DFT results

Calculations on an O vacancy occupied by a single H atom in amorphous In-Ga-Zn-O (In:Ga:Zn = 1:2:1) with HSE06 (remark: a learned potential made the glass; not checked against measurements; in r2SCAN it would probably ionise first at some sites) yield a σ over sites of the lowest single-hop barrier for metal-bonded H to hydroxyl, charge +1 of 0.29 eV and a σ(Ea,min) over sites for a single metal-to-metal H hop, q = +1 of 0.45 eV.
With HSE06 (relaxed in HSE06), we obtain for an O vacancy holding one H in amorphous In2O3 (remark: a learned potential made the glass; not checked against measurements; in r2SCAN it would probably ionise first at some sites) a σ over sites of the lowest single-hop barrier for metal-bonded H to hydroxyl, charge +1 of 0.27 eV.
Calculations on oxygen vacancy in amorphous In–Ga–O (In:Ga = 1:2) with HISS (remark: a learned potential made the glass; not checked against measurements; only 15 of 32 sites gave a value; in r2SCAN it would probably ionise first at most sites; a larger cell would probably lower r2SCAN's barrier at most sites) yield a σ(Em,min) over sites, single vacancy hop, q = 0 of 0.80 eV.
Calculations on interstitial hydrogen in low-density amorphous InGaZnO4 (5.53 g/cm³) with r2SCAN (remark: a learned potential made the glass; not checked against measurements; in r2SCAN it would probably ionise first at some sites) yield a σ(Ea,min) over sites for a single metal-to-metal H hop, q = -1 of 0.42 eV.
With HISS, we obtain for two H sitting in one O vacancy of amorphous In-Ga oxide having In:Ga = 2:1 (remark: a learned potential made the glass; not checked against measurements; only 4 of 8 sites gave a value; in r2SCAN it would probably ionise first at some sites) a standard deviation across sites of the minimum single-step activation energy for 2 M–H → M–H + OH (M = metal, q = 0) of 0.42 eV.
With DD-PBE0, we obtain for a-In-Ga-Zn-O (In:Ga:Zn = 1:4:1) containing an H_i defect (remark: a learned potential made the glass; not checked against measurements) a site-to-site standard deviation of the minimum single-hop proton migration barrier to another O, q = +1 of 0.26 eV.
Calculations on an O vacancy with two H inside, in amorphous InGaZnO (cation ratio In:Ga:Zn = 1:1:2) with r2SCAN (remark: a learned potential made the glass; not checked against measurements; in r2SCAN it would probably ionise first at some sites) yield a σ(Ea,min) over sites for a single metal-to-metal H hop, q = 0 of 0.41 eV, a standard deviation across sites of the lowest single-step barrier for H2 formation from two metal-bound H atoms in charge state 0 of 0.32 eV and a standard deviation across sites of the minimum single-step activation energy for 2 M–H → M–H + OH (M = metal, q = 0) of 0.42 eV.
Calculations on an O vacancy occupied by a single H atom in amorphous In-Ga-Zn-O (In:Ga:Zn = 3:2:1) with HSE06 (remark: a learned potential made the glass; not checked against measurements; in r2SCAN it would probably ionise first at some sites) yield a σ over sites of the lowest single-hop barrier for metal-bonded H to hydroxyl, charge +1 of 0.48 eV and a σ(Ea,min) over sites for a single metal-to-metal H hop, q = +1 of 0.69 eV.
With HSE06 (relaxed in HSE06), we obtain for an O vacancy holding one H in amorphous In-Zn oxide (In:Zn = 2:1) (remark: a learned potential made the glass; not checked against measurements; in r2SCAN it would probably ionise first at some sites) a σ over sites of the lowest single-hop barrier for metal-bonded H to hydroxyl, charge +1 of 0.36 eV and a σ(Ea,min) over sites for a single metal-to-metal H hop, q = +1 of 0.43 eV.
Calculations on a-In-Ga-Zn-O (In:Ga:Zn = 2:2:1) containing an H_i defect with r2SCAN (remark: a learned potential made the glass; not checked against measurements) yield a site-to-site standard deviation of the minimum single-hop proton migration barrier to another O, q = +1 of 0.21 eV.
With HSE06, we obtain for an O vacancy holding one H in amorphous In-Ga-Zn oxide (In:Ga:Zn = 5:1:3) (remark: a learned potential made the glass; not checked against measurements; in r2SCAN it would probably ionise first at some sites) a σ(Ea,min) over sites for a single metal-to-metal H hop, q = +1 of 0.82 eV and a σ over sites of the lowest single-hop barrier for metal-bonded H to hydroxyl, charge +1 of 0.28 eV.
With r2SCAN, we obtain for a-In-Ga-Zn-O (In:Ga:Zn = 2:1:3) containing an H_i defect (remark: a learned potential made the glass; not checked against measurements) a site-to-site standard deviation of the minimum single-hop proton migration barrier to another O, q = +1 of 0.20 eV.
Calculations on an O vacancy occupied by a single H atom in amorphous In-Ga-Zn-O (In:Ga:Zn = 3:1:2) with r2SCAN (remark: a learned potential made the glass; not checked against measurements; in r2SCAN it would probably ionise first at some sites) yield a σ over sites of the lowest single-hop barrier for metal-bonded H to hydroxyl, charge +1 of 0.41 eV and a σ(Ea,min) over sites for a single metal-to-metal H hop, q = +1 of 0.43 eV.
With HISS, we obtain for an O vacancy holding one H in amorphous In-Ga oxide (In:Ga = 3:1) (remark: a learned potential made the glass; not checked against measurements; in r2SCAN it would probably ionise first at some sites) a σ over sites of the lowest single-hop barrier for metal-bonded H to hydroxyl, charge +1 of 0.42 eV and a σ(Ea,min) over sites for a single metal-to-metal H hop, q = +1 of 0.57 eV.
With DD-PBE0, we obtain for a-In-Ga-Zn-O (In:Ga:Zn = 2:1:2) containing an H_i defect (remark: a learned potential made the glass; not checked against measurements; in r2SCAN it would probably ionise first at some sites) a σ(Ea,min) over sites for a single metal-to-metal H hop, q = -1 of 0.30 eV.
With HISS, we obtain for an O vacancy holding one H in amorphous Ga-Zn oxide (Ga:Zn = 1:5) (remark: a learned potential made the glass; not checked against measurements) a σ over sites of the lowest single-hop barrier for metal-bonded H to hydroxyl, charge +1 of 0.25 eV and a σ(Ea,min) over sites for a single metal-to-metal H hop, q = +1 of 0.67 eV.
Calculations on an O vacancy with two H inside, in amorphous InGaZnO (cation ratio In:Ga:Zn = 4:2:3) with HSE06 (remark: a learned potential made the glass; not checked against measurements; in r2SCAN it would probably ionise first at some sites; a larger cell would probably lower r2SCAN's barrier at some sites) yield a standard deviation across sites of the minimum single-step activation energy for 2 M–H → M–H + OH (M = metal, q = 0) of 0.45 eV.
With HSE06, we obtain for hydrogen interstitial defect in a-In-Zn-O, In/Zn = 1/1 (remark: a learned potential made the glass; not checked against measurements; in r2SCAN it would probably ionise first at some sites; a larger cell would probably lower r2SCAN's barrier at some sites) a σ(Ea,min) over sites for a single metal-to-metal H hop, q = -1 of 0.35 eV.